MgSiO₃ (magnesium metasilicate) in Cc was studied in DD-r2SCANH, where its DD-r²SCANH direct–fundamental gap difference Eg,dir − Eg equals 0.00 eV. Within r2SCAN+rVV10, the (110) facet of MnS₂ (manganese disulfide) in Fd-3m is found to have a workfunction of 5.63 eV. Cs₂Cu₃SbF₁₁ in Pm was studied in r2SCAN+U, where its volume per atom equals 16.7 Å³ per atom. Within r2SCAN+rVV10, TlAsTe₂ in R-3m is found to have a net magnetization of 0.00 Bohr magnetons per atom. Within r2SCAN, Ag2ScRuO5 in P-1 is found to have a largest atomic magnetic moment of 1.47 μ_B, a saturation magnetization of 0.00 T and an energetic preference for ferromagnetism over the lowest-lying alternative ordering of -29 meV per magnetic atom. Within the RPA on formation and cohesion (on r2SCAN's orbitals), Ca4P2Te in I-42d is found to have a formation energy E_f at the RPA level of -1.42 eV per atom and an atomisation energy per atom within the random phase approximation (RPA) of 3.58 eV per atom. Within r2SCAN+rVV10, GeNb2O7 in I4/mcm is found to have a ρ of 4.73 g/cc, a signed distance to the hull of all other phases (positive above) of 217 meV/atom and an atomisation energy per atom of 6.16 eV per atom. Sr₂AuGaS₄ in C2/c (without spin polarization) was studied in r2SCAN, where its volume per atom equals 25.1 Å³ per atom. CaOs₂O₆ in Pnma was studied in r2SCANh, where its calculated band gap equals 1.42 eV. Within the learned potential PET-MAD, at its own relaxed structure and not DFT's, Ca₂C₃ in C2/m is found to have a V0 (MLIP-relaxed structure) of 14.60 Å³ per atom, a MLIP formation energy (MLIP-relaxed structures) of -0.279 eV per atom and a MLIP energy above competing phases (MLIP-relaxed structures) of -138 meV/atom. Within r2SCAN+rVV10, BiRuO₅ in P-1 is found to have a net magnetization of 0.07 Bohr magnetons per atom. Y₃MoN₅ in P-1 was studied in r2SCAN, where its E_f equals -1.46 eV per atom.